DFT results

- TaNb2Al9 [C2/m, no. 12], (100) face, 4.3 Å film: DFT (LDA) (remark: doubtful: it includes the strain energy of another functional's geometry) surface energy 2.51 J/m²
- Co3Ni2 [R-3m, no. 166], (11-20) face, 3.7 Å film: SevenNet-0 (machine-learned potential) surface energy 2.44 J/m²
- ZrAg2In [Fm-3m, no. 225], (110) face, 4.7 Å film: DFT-HSE06 (remark: doubtful: it includes the strain energy of another functional's geometry) surface energy 1.05 J/m²
- Te [Pm-3m, no. 221], (111) face, 10.9 Å film: HSE12s+SOC (remark: doubtful: it includes the strain energy of another functional's geometry) surface energy 0.25 J/m²
- ScTiGe4 [Amm2, no. 38], (010) face, 7.5 Å film: DFT-PBEsol surface energy 1.64 J/m²
- Mg4La2PtPd [Amm2, no. 38], (010) face, 10.7 Å film: r²SCAN+D3(BJ)+SOC (remark: doubtful: it includes the strain energy of another functional's geometry) surface energy 1.23 J/m²
- ZrTaN3 [Pnma, no. 62], (100) face, 11.4 Å film: PET-MAD-S 1.6 (machine-learned potential) surface energy 1.28 J/m²
- Mg5Zn [P-6m2], (11-20) surface, 7.8 Å film: DFT-PBEsol surface energy 0.73 J/m²
- CaIn3Bi2 [C2/c, no. 15], (100) face, 10.6 Å film: WC (remark: doubtful: it includes the strain energy of another functional's geometry) surface energy 0.55 J/m²
- VW4Si10 [Fmmm], (001) surface, 11.3 Å film: N12 (remark: doubtful: it includes the strain energy of another functional's geometry) surface energy 2.76 J/m²
- Sm2Mo2C3 [C2/m, no. 12], (110) face, 9.8 Å film: PET-OMat-S (machine-learned potential) surface energy 1.68 J/m²
- UAu2 [P6/mmm], (10-10) surface, 12.4 Å film: DFT-r2SCAN (remark: not the ground state; doubtful: it includes the strain energy of another functional's geometry) surface energy 1.31 J/m²